First-principles data

PBEsol predicts that the (10-10) surface of Hf3N (R-3c) (8.0 Å film) has a work function of 3.27 eV.

r²SCAN+D3(BJ)-ATM predicts that an aluminum-for-indium substitution in ordered YSc0.5In0.5N2 (Pmm2, orthorhombic) (1 of 4 replaced) has a theoretical widest gap near the Fermi level of 1.119 eV and a theoretical gap between filled and empty levels of 1.119 eV.